| Crystal | Space group | Case | Theory | Result |
|---|---|---|---|---|
| SnSSe | - | 2D form | PBE | E$_{vac}$ − E$_{CBM}$ 5.1 eV |
| Hf$_{2}$PbBaO$_{6}$ | P4/mmm, tetragonal | - | PBE | computed VBM–CBM gap 3.5 eV |
| Bi$_{2}$VCr | P-3m1, trigonal | ε$_{biax}$ = +1.6% in the (0001) plane | PBE | magnetic moment per atom 1.3 μ_B/atom |
| Mo$_{2}$WRu | Fm-3m, cubic | - | SevenNet-0 (machine-learned potential) | lowest optical-branch frequency at the BZ center (negative for an imaginary mode) 75.20 1/cm |
| GaIn$_{2}$P$_{2}$As | P3m1, trigonal | ε$_{biax}$ = +3% in the (10-10) plane | GFN1-xTB (tight binding) | cell volume per atom 26 A^3/atom |
| NiPtSi$_{2}$ | Pmn2$_{1}$, orthorhombic | under uniaxial strain of -3% in the [010] direction | PBE | length of lattice vector a 3.565 Å; unit-cell parameter b 5.248 Å; cell length c 5.881 Å; density 9.356 g/cm3; mean nearest-neighbour distance 2.366 Å; shortest bond length from Ni to its first coordination sphere 2.380 Å |
| Na5AgF6 | P2/m | +2.4% uniaxial strain along [100] | PBE0 | computed E$_{g}$^dir 5.340 eV |
| Ca2SeTe | R3m | - | HSE06@PBE | computed VBM–CBM gap 3.2 eV |